Relaxed structures from a DFT study of TaC (Fm-3m); in shear on (111) along [11-2]

They can include metastable forms, forms that only their symmetry keeps from distorting, and reference structures, such as a clean host or a free molecule. Many lattices were held, and may come from another functional.

The crystal (TaC), relaxed in r2SCAN with its shear strain held at 1.4% and its other strains free:
{"group": "C2/m", "cell": {"a": 5.443, "b": 3.149, "c": 3.178, "beta": 125.37}, "sites": [["C", "2d", 0, 0.5, 0.5], ["Ta", "2a", 0, 0, 0]]}

The crystal (TaC), relaxed in r2SCAN with its shear strain held at 3.5% and its other strains free:
{"group": "C2/m", "cell": {"a": 5.415, "b": 3.14, "c": 3.215, "beta": 125.59}, "sites": [["C", "2d", 0, 0.5, 0.5], ["Ta", "2a", 0, 0, 0]]}

The crystal (TaC), relaxed in r2SCAN with its shear strain held at 7% and its other strains free:
{"group": "C2/m", "cell": {"a": 5.384, "b": 3.126, "c": 3.282, "beta": 126.16}, "sites": [["C", "2d", 0, 0.5, 0.5], ["Ta", "2a", 0, 0, 0]]}

The crystal (TaC), relaxed in r2SCAN with its shear strain held at 10.5% and its other strains free:
{"group": "C2/m", "cell": {"a": 5.369, "b": 3.11, "c": 3.355, "beta": 126.88}, "sites": [["C", "2d", 0, 0.5, 0.5], ["Ta", "2a", 0, 0, 0]]}

The crystal (TaC), relaxed in r2SCAN with its shear strain held at 14% and its other strains free:
{"group": "C2/m", "cell": {"a": 5.371, "b": 3.092, "c": 3.434, "beta": 127.71}, "sites": [["C", "2d", 0, 0.5, 0.5], ["Ta", "2a", 0, 0, 0]]}

The crystal (TaC), relaxed in r2SCAN with its shear strain held at 17.5% and its other strains free:
{"group": "C2/m", "cell": {"a": 5.389, "b": 3.072, "c": 3.518, "beta": 128.66}, "sites": [["C", "2d", 0, 0.5, 0.5], ["Ta", "2a", 0, 0, 0]]}

The crystal (TaC), relaxed in r2SCAN with its shear strain held at 21% and its other strains free:
{"group": "C2/m", "cell": {"a": 5.425, "b": 3.05, "c": 3.608, "beta": 129.71}, "sites": [["C", "2d", 0, 0.5, 0.5], ["Ta", "2a", 0, 0, 0]]}

The crystal (TaC), relaxed in r2SCAN with its shear strain held at 24.5% and its other strains free:
{"group": "C2/m", "cell": {"a": 5.468, "b": 3.023, "c": 3.701, "beta": 130.71}, "sites": [["C", "2d", 0, 0.5, 0.5], ["Ta", "2a", 0, 0, 0]]}

The crystal (TaC), relaxed in r2SCAN with its shear strain held at 28% and its other strains free:
{"group": "C2/m", "cell": {"a": 5.523, "b": 2.998, "c": 3.796, "beta": 131.8}, "sites": [["C", "2d", 0, 0.5, 0.5], ["Ta", "2a", 0, 0, 0]]}

The crystal (TaC), relaxed in r2SCAN with its shear strain held at 31.5% and its other strains free:
{"group": "C2/m", "cell": {"a": 5.606, "b": 2.973, "c": 3.896, "beta": 133.12}, "sites": [["C", "2d", 0, 0.5, 0.5], ["Ta", "2a", 0, 0, 0]]}

The crystal (TaC), relaxed in r2SCAN with its shear strain held at 35% and its other strains free:
{"group": "C2/m", "cell": {"a": 5.68, "b": 2.957, "c": 3.993, "beta": 134.29}, "sites": [["C", "2d", 0, 0.5, 0.5], ["Ta", "2a", 0, 0, 0]]}

The crystal (TaC), relaxed in r2SCAN with its shear strain held at 38.5% and its other strains free:
{"group": "C2/m", "cell": {"a": 5.737, "b": 2.949, "c": 4.039, "beta": 134.53}, "sites": [["C", "2c", 0, 0, 0.5], ["Ta", "2a", 0, 0, 0]]}

The crystal (TaC), relaxed in r2SCAN with its shear strain held at 42% and its other strains free:
{"group": "C2/m", "cell": {"a": 5.743, "b": 2.939, "c": 4.018, "beta": 133.13}, "sites": [["C", "2c", 0, 0, 0.5], ["Ta", "2a", 0, 0, 0]]}

The crystal (TaC), relaxed in r2SCAN with its shear strain held at 45.5% and its other strains free:
{"group": "C2/m", "cell": {"a": 5.739, "b": 2.934, "c": 3.999, "beta": 131.59}, "sites": [["C", "2c", 0, 0, 0.5], ["Ta", "2a", 0, 0, 0]]}

The crystal (TaC), relaxed in r2SCAN with its shear strain held at 52.5% and its other strains free:
{"group": "C2/m", "cell": {"a": 5.71, "b": 2.933, "c": 3.975, "beta": 128.13}, "sites": [["C", "2c", 0, 0, 0.5], ["Ta", "2a", 0, 0, 0]]}

The crystal (TaC), relaxed in r2SCAN with its shear strain held at 49% and its other strains free:
{"group": "C2/m", "cell": {"a": 5.736, "b": 2.933, "c": 3.983, "beta": 130.03}, "sites": [["C", "2c", 0, 0, 0.5], ["Ta", "2a", 0, 0, 0]]}

The crystal (TaC), relaxed in PBEsol with its shear strain held at 1.4% and its other strains free:
{"group": "C2/m", "cell": {"a": 5.418, "b": 3.133, "c": 3.164, "beta": 125.35}, "sites": [["C", "2d", 0, 0.5, 0.5], ["Ta", "2a", 0, 0, 0]]}

The crystal (TaC), relaxed in PBEsol with its shear strain held at 3.5% and its other strains free:
{"group": "C2/m", "cell": {"a": 5.391, "b": 3.123, "c": 3.201, "beta": 125.56}, "sites": [["C", "2d", 0, 0.5, 0.5], ["Ta", "2a", 0, 0, 0]]}

The crystal (TaC), relaxed in PBEsol with its shear strain held at 7% and its other strains free:
{"group": "C2/m", "cell": {"a": 5.361, "b": 3.106, "c": 3.269, "beta": 126.11}, "sites": [["C", "2d", 0, 0.5, 0.5], ["Ta", "2a", 0, 0, 0]]}

The crystal (TaC), relaxed in PBEsol with its shear strain held at 10.5% and its other strains free:
{"group": "C2/m", "cell": {"a": 5.347, "b": 3.087, "c": 3.342, "beta": 126.82}, "sites": [["C", "2d", 0, 0.5, 0.5], ["Ta", "2a", 0, 0, 0]]}

The crystal (TaC), relaxed in PBEsol with its shear strain held at 14% and its other strains free:
{"group": "C2/m", "cell": {"a": 5.351, "b": 3.066, "c": 3.422, "beta": 127.66}, "sites": [["C", "2d", 0, 0.5, 0.5], ["Ta", "2a", 0, 0, 0]]}

The crystal (TaC), relaxed in PBEsol with its shear strain held at 17.5% and its other strains free:
{"group": "C2/m", "cell": {"a": 5.37, "b": 3.044, "c": 3.506, "beta": 128.6}, "sites": [["C", "2d", 0, 0.5, 0.5], ["Ta", "2a", 0, 0, 0]]}

The crystal (TaC), relaxed in PBEsol with its shear strain held at 21% and its other strains free:
{"group": "C2/m", "cell": {"a": 5.403, "b": 3.018, "c": 3.595, "beta": 129.6}, "sites": [["C", "2d", 0, 0.5, 0.5], ["Ta", "2a", 0, 0, 0]]}

The crystal (TaC), relaxed in PBEsol with its shear strain held at 24.5% and its other strains free:
{"group": "C2/m", "cell": {"a": 5.448, "b": 2.989, "c": 3.689, "beta": 130.63}, "sites": [["C", "2d", 0, 0.5, 0.5], ["Ta", "2a", 0, 0, 0]]}

The crystal (TaC), relaxed in PBEsol with its shear strain held at 28% and its other strains free:
{"group": "C2/m", "cell": {"a": 5.504, "b": 2.964, "c": 3.783, "beta": 131.78}, "sites": [["C", "2d", 0, 0.5, 0.5], ["Ta", "2a", 0, 0, 0]]}

The crystal (TaC), relaxed in PBEsol with its shear strain held at 31.5% and its other strains free:
{"group": "C2/m", "cell": {"a": 5.581, "b": 2.939, "c": 3.881, "beta": 133.05}, "sites": [["C", "2d", 0, 0.5, 0.5], ["Ta", "2a", 0, 0, 0]]}

The crystal (TaC), relaxed in PBEsol with its shear strain held at 35% and its other strains free:
{"group": "C2/m", "cell": {"a": 5.657, "b": 2.923, "c": 3.978, "beta": 134.26}, "sites": [["C", "2d", 0, 0.5, 0.5], ["Ta", "2a", 0, 0, 0]]}

The crystal (TaC), relaxed in PBEsol with its shear strain held at 38.5% and its other strains free:
{"group": "C2/m", "cell": {"a": 5.712, "b": 2.913, "c": 4.025, "beta": 134.5}, "sites": [["C", "2c", 0, 0, 0.5], ["Ta", "2a", 0, 0, 0]]}

The crystal (TaC), relaxed in PBEsol with its shear strain held at 42% and its other strains free:
{"group": "C2/m", "cell": {"a": 5.722, "b": 2.902, "c": 4.003, "beta": 133.15}, "sites": [["C", "2c", 0, 0, 0.5], ["Ta", "2a", 0, 0, 0]]}

The crystal (TaC), relaxed in PBEsol with its shear strain held at 45.5% and its other strains free:
{"group": "C2/m", "cell": {"a": 5.721, "b": 2.896, "c": 3.984, "beta": 131.64}, "sites": [["C", "2c", 0, 0, 0.5], ["Ta", "2a", 0, 0, 0]]}

The crystal (TaC), relaxed in PBEsol with its shear strain held at 52.5% and its other strains free:
{"group": "C2/m", "cell": {"a": 5.697, "b": 2.896, "c": 3.96, "beta": 128.25}, "sites": [["C", "2c", 0, 0, 0.5], ["Ta", "2a", 0, 0, 0]]}

The crystal (TaC), relaxed in PBEsol with its shear strain held at 56% and its other strains free:
{"group": "C2/m", "cell": {"a": 5.642, "b": 2.892, "c": 3.963, "beta": 125.92}, "sites": [["C", "2c", 0, 0, 0.5], ["Ta", "2a", 0, 0, 0]]}

The crystal (TaC), relaxed in PBEsol with its shear strain held at 49% and its other strains free:
{"group": "C2/m", "cell": {"a": 5.714, "b": 2.894, "c": 3.969, "beta": 130.03}, "sites": [["C", "2c", 0, 0, 0.5], ["Ta", "2a", 0, 0, 0]]}

The crystal (TaC), relaxed in RPBE with its shear strain held at 1.4% and its other strains free:
{"group": "C2/m", "cell": {"a": 5.484, "b": 3.173, "c": 3.203, "beta": 125.37}, "sites": [["C", "2d", 0, 0.5, 0.5], ["Ta", "2a", 0, 0, 0]]}

The crystal (TaC), relaxed in RPBE with its shear strain held at 3.5% and its other strains free:
{"group": "C2/m", "cell": {"a": 5.457, "b": 3.164, "c": 3.24, "beta": 125.59}, "sites": [["C", "2d", 0, 0.5, 0.5], ["Ta", "2a", 0, 0, 0]]}

The crystal (TaC), relaxed in RPBE with its shear strain held at 7% and its other strains free:
{"group": "C2/m", "cell": {"a": 5.426, "b": 3.148, "c": 3.307, "beta": 126.16}, "sites": [["C", "2d", 0, 0.5, 0.5], ["Ta", "2a", 0, 0, 0]]}

The crystal (TaC), relaxed in RPBE with its shear strain held at 10.5% and its other strains free:
{"group": "C2/m", "cell": {"a": 5.412, "b": 3.133, "c": 3.381, "beta": 126.88}, "sites": [["C", "2d", 0, 0.5, 0.5], ["Ta", "2a", 0, 0, 0]]}

The crystal (TaC), relaxed in RPBE with its shear strain held at 14% and its other strains free:
{"group": "C2/m", "cell": {"a": 5.415, "b": 3.114, "c": 3.461, "beta": 127.72}, "sites": [["C", "2d", 0, 0.5, 0.5], ["Ta", "2a", 0, 0, 0]]}

The crystal (TaC), relaxed in RPBE with its shear strain held at 17.5% and its other strains free:
{"group": "C2/m", "cell": {"a": 5.433, "b": 3.094, "c": 3.546, "beta": 128.66}, "sites": [["C", "2d", 0, 0.5, 0.5], ["Ta", "2a", 0, 0, 0]]}

The crystal (TaC), relaxed in RPBE with its shear strain held at 21% and its other strains free:
{"group": "C2/m", "cell": {"a": 5.469, "b": 3.073, "c": 3.637, "beta": 129.7}, "sites": [["C", "2d", 0, 0.5, 0.5], ["Ta", "2a", 0, 0, 0]]}

The crystal (TaC), relaxed in RPBE with its shear strain held at 24.5% and its other strains free:
{"group": "C2/m", "cell": {"a": 5.513, "b": 3.045, "c": 3.731, "beta": 130.71}, "sites": [["C", "2d", 0, 0.5, 0.5], ["Ta", "2a", 0, 0, 0]]}

The crystal (TaC), relaxed in RPBE with its shear strain held at 28% and its other strains free:
{"group": "C2/m", "cell": {"a": 5.567, "b": 3.022, "c": 3.826, "beta": 131.79}, "sites": [["C", "2d", 0, 0.5, 0.5], ["Ta", "2a", 0, 0, 0]]}

The crystal (TaC), relaxed in RPBE with its shear strain held at 31.5% and its other strains free:
{"group": "C2/m", "cell": {"a": 5.65, "b": 2.998, "c": 3.927, "beta": 133.11}, "sites": [["C", "2d", 0, 0.5, 0.5], ["Ta", "2a", 0, 0, 0]]}

The crystal (TaC), relaxed in RPBE with its shear strain held at 35% and its other strains free:
{"group": "C2/m", "cell": {"a": 5.727, "b": 2.983, "c": 4.026, "beta": 134.29}, "sites": [["C", "2d", 0, 0.5, 0.5], ["Ta", "2a", 0, 0, 0]]}

The crystal (TaC), relaxed in RPBE with its shear strain held at 38.5% and its other strains free:
{"group": "C2/m", "cell": {"a": 5.783, "b": 2.974, "c": 4.075, "beta": 134.5}, "sites": [["C", "2c", 0, 0, 0.5], ["Ta", "2a", 0, 0, 0]]}

The crystal (TaC), relaxed in RPBE with its shear strain held at 42% and its other strains free:
{"group": "C2/m", "cell": {"a": 5.797, "b": 2.969, "c": 4.052, "beta": 133.21}, "sites": [["C", "2c", 0, 0, 0.5], ["Ta", "2a", 0, 0, 0]]}

The crystal (TaC), relaxed in RPBE with its shear strain held at 49% and its other strains free:
{"group": "C2/m", "cell": {"a": 5.79, "b": 2.959, "c": 4.022, "beta": 130.06}, "sites": [["C", "2c", 0, 0, 0.5], ["Ta", "2a", 0, 0, 0]]}

The crystal (TaC), relaxed in RPBE with its shear strain held at 52.5% and its other strains free:
{"group": "C2/m", "cell": {"a": 5.77, "b": 2.962, "c": 4.014, "beta": 128.24}, "sites": [["C", "2c", 0, 0, 0.5], ["Ta", "2a", 0, 0, 0]]}

The crystal (TaC), relaxed in RPBE with its shear strain held at 45.5% and its other strains free:
{"group": "C2/m", "cell": {"a": 5.797, "b": 2.961, "c": 4.035, "beta": 131.69}, "sites": [["C", "2c", 0, 0, 0.5], ["Ta", "2a", 0, 0, 0]]}
